DFT results

An O atom (bonded to 2 In, 1 Ga and 1 Zn; 3.27 Å from the defect) at an O vacancy (charge 0; the missing O was bonded to 2 In, 1 Ga and 1 Zn; nearest metals Zn at 1.4 Å, In at 2.3 Å, In at 2.4 Å, Ga at 2.4 Å and Zn at 3.5 Å) in amorphous In-Ga-Zn oxide (In:Ga:Zn = 2:1:1) was studied in r2SCAN meta-GGA (remark: not checked against measurements; a learned potential made the glass; it may ionize in a larger cell; with the core hole its sign may differ), where its initial-state ΔBE(O 1s) vs. the O mean in the defect-free film equals 0.42 eV and its initial-state oxygen 1s core-electron binding energy minus that of the same atom without the defect equals 0.18 eV.
The reaction C5H7O2* + H2O → Hacac + OH* at a full inhibitor layer of acetylacetone (enol) (bound by Hacac → C5H7O2* + ½ H2; 3.4 per nm²) on clean TiN(100) (1.78 nm² supercell, gas pressure 10 Pa) was studied in transition-state theory on optB88-vdW//r2SCAN+rVV10 (remark: r2SCAN+rVV10 missed its lab check on layers' densities and losses; no saddle was found), where its base-10 logarithm of the reactive sticking coefficient, 250 °C equals -6.1.
The reaction O-H* + O-SiH2Cl* → (O)2SiH2* + HCl (later ligand exchange; following O-H* + SiH2Cl2 → O-SiH2Cl* + HCl; the grafted Si is bonded to one O of the surface) on Si(100) (2×1) dimer surface, one OH and one H per dimer, OH on the same-side atom of successive dimers (1.18 nm² surface cell) was studied in transition-state theory on ωB97M-V//r2SCAN+rVV10 (remark: r2SCAN+rVV10 missed its lab check on barriers), where its log10 of the rate constant in s⁻¹ at 100 °C equals -3.1, its log10 of the rate constant in s⁻¹ at 200 °C equals -0.1, its log10 of the rate constant in s⁻¹ at 300 °C equals 1.9 and its log10 of the rate constant in s⁻¹ at 400 °C equals 3.2.
one S atom on free-standing monolayer h-BN with a single N vacancy (the relaxed defect's two sides differ, and one is called the upper) was studied in transition-state theory on rev-vdW-DF2 on r2SCAN+rVV10 geometries (remark: not checked against measurements; only between two bound sites, not for getting free; leaving the opening costs more; rough, by a factor of ten or more; no tunnelling), where its log10 of the rate of crossing the barrier through the sheet in s⁻¹ (from where it lands from above, 25 °C) equals -21.1 and its log10 of the rate of crossing the barrier through the sheet in s⁻¹ (from where it lands from above, 400 °C) equals -2.3.
the gas-phase dissociation BCl2(NEtMe) → BCl2 + NEtMe was studied in PBE0-D3(BJ)//ωB97X-D3(BJ) (remark: not checked against measurements), where its bond dissociation energy at 0 K equals 5.16 eV.
the nitrogen-on-oxygen substitutional defect in Ga2O3 (amorphous) (charge -1, as a nitride ion, with N bonded to Ga at 1.84 Å, Ga at 1.84 Å, Ga at 1.89 Å) was studied in r2SCAN meta-GGA (remark: a learned potential made the glass), where its harmonic frequency of the defect's highest localized mode with the host clamped equals 849 cm⁻¹ and its Bader partial charge on that nitrogen equals -1.64 e.
Within rev-vdW-DF2//r2SCAN+rVV10, the reaction MoCl3* → MoCl2* + Cl* (further dissociation; following MoCl5 → MoCl4* + Cl* and then MoCl4* → MoCl3* + Cl*; the grafted Mo is bonded to four Ru of the surface) on bare Ru(0001) (1.01 nm² cell) (remark: not checked against measurements; other bonds change too) is found to have an E_a (relative to the path's starting point) of 0.03 eV and a reverse activation energy of 0.85 eV.
Si on B's site next to interstitial H in BN in F-43m (in its lowest form at each charge) was studied in DD-r2SCAN (remark: the pair may not be bound; not checked against measurements), where its (2+/0) charge transition level above the VBM equals 2.89 eV, its dε(+2/0)/dP, referenced to the VBM equals -6 meV/GPa and its pressure coefficient of the depth of the (+2/0) charge transition level below the conduction band edge equals 10 meV/GPa.
The nearest metal to an H on metal at an O vacancy holding one H (charge -1; with two electrons trapped on metals) in InGaZnO4 (amorphous) was studied in LAK ΔSCF on r2SCAN geometries (remark: not checked against measurements; a learned potential made the glass; most sites may ionize in a larger cell; some sites include a lasting rearrangement of the glass; most sites are probably less stable than at charge +1), where its 1σ of the Ga 2p CLS (N = 18 sites with Ga as that atom) equals 0.21 eV and its 1σ of the In 3d CLS (N = 13 sites with In as that atom) equals 0.25 eV.
The reaction O-H* + HfCl4 → O-HfCl3* + HCl at a full inhibitor layer of ethanethiol (bound by EtSH + OH* → C2H5S* + H2O; 3.3 per nm²) on a-HfO2 (6.7 OH/nm²) (1.19 nm² supercell, gas pressure 10 Pa) was studied in transition-state theory on HSE06-D3(BJ)//r2SCAN+rVV10 (remark: not checked against measurements; from a constrained structure, not a true saddle; one patch of a glass that a learned potential made; the separated products may be too high; with estimated vibrations), where its log10 of the net turnover frequency in s⁻¹ at 150 °C, neglecting competing reactions equals 4.1, its log10 of the net turnover frequency in s⁻¹ at 250 °C, neglecting competing reactions equals 4.1 and its log10 of the net turnover frequency in s⁻¹ at 350 °C, neglecting competing reactions equals 4.1.
Within r2SCAN+rVV10, Y/F co-doped BaTiO3 perovskite (1 Y replacing Ti and 1 F replacing O per 8 f.u.) (lowest-energy configuration found, zero stress, space group P1) (remark: not checked against measurements) is found to have an average Ba bond length of 2.869 Å, a shortest bond distance involving barium of 2.763 Å, an effective coordination number of Ba of 11.8, a maximum deviation of barium from its ideal crystallographic position of 0.15 Å, an average Ti bond length of 1.919 Å and a shortest bond distance involving titanium of 1.814 Å.
Within transition-state theory on rev-vdW-DF2//r2SCAN+rVV10 (no better than guessing on published processes), the initial uptake of tetrakis(dimethylamido)hafnium after the inhibitor (dimethylamino)trimethylsilane (100 Pa; a layer with a one-molecule gap in each cell wherever it stays) on pristine W(110) against hydroxylated m-ZrO2(-111) carrying 4.5 μ-OH per nm² (gas-phase precursor at a pressure of 10 Pa) (remark: this method missed its lab check on sticking probabilities; first steps on ideal surfaces, not a film's selectivity; this approach missed its lab check on selectivity; uptake on W(110) may be too high) is found to have an orders of magnitude by which uptake on W(110) is faster than on ZrO2 at 150 °C of 10.2.
Within r2SCAN-D4//ωB97X-D3(BJ), gaseous Si(NsBu2) (name: (di-sec-butylamido)silicon) (remark: not checked against measurements) is found to have a vertical ionization energy of 6.19 eV and an adiabatic ionization potential of 5.87 eV.
Within transition-state theory on optB88-vdW//r2SCAN+rVV10 (no better than guessing on published processes), the initial uptake of tricarbonyl(cycloheptatriene)molybdenum after the inhibitor aniline (100 Pa; a full layer wherever it stays) on clean Mo(110) surface versus an a-SiO2 surface with 4.1 OH groups per nm² (gas-phase precursor at a pressure of 10 Pa) (remark: r2SCAN+rVV10 missed its lab check on sticking probabilities; first steps on ideal surfaces, not a film's selectivity; one patch of a glass that a learned potential made; the limits are for a further step that takes 1 s or no time; the slab has a lower form; this approach missed its lab check on selectivity; uptake on Mo(110) is rough; uptake on SiO2 may be too low) is found to have a lower limit of log_10[R_uptake(Mo(110))/R_uptake(SiO2)] at 150 °C of -22.9, a lower limit of log_10[R_uptake(Mo(110))/R_uptake(SiO2)] at 250 °C of -17.3, a lower limit of log_10[R_uptake(Mo(110))/R_uptake(SiO2)] at 350 °C of -15.4, a log10(uptake rate on Mo(110) / uptake rate on SiO2) at 150 °C, upper limit of -19.2, a log10(uptake rate on Mo(110) / uptake rate on SiO2) at 250 °C, upper limit of -13.7 and a log10(uptake rate on Mo(110) / uptake rate on SiO2) at 350 °C, upper limit of -10.3.
Within ωB97M-V//ωB97X-D3(BJ), dissociative electron ionisation of isolated ZrO(OH) (products: ZrO, OH⁺, 2 e⁻) (remark: not checked against measurements; a ground state's spin is unsure; spin-contaminated) is found to have a 0 K thermochemical threshold energy of 18.08 eV.
Within r2SCAN-D4//rev-vdW-DF2, solid Mo(C5Me5)(CH2SiMe3)O2 (CH2SiMe3 has SMILES C[Si](C)(C)[CH2-]) (molecular crystal, space group Pnma, 4 formula units per primitive cell, hypothetical packing copied from the W analogue) (remark: the same calculation in rev-vdW-DF2 missed its lab check on differences between like compounds) is found to have a static sublimation energy without vibrational contributions of 113.1 kJ mol⁻¹, a heat of sublimation at 298 K (approximated as static energy − 2RT) of 108.2 kJ mol⁻¹ and a D4 dispersion contribution to the static sublimation energy of 71.3 kJ mol⁻¹.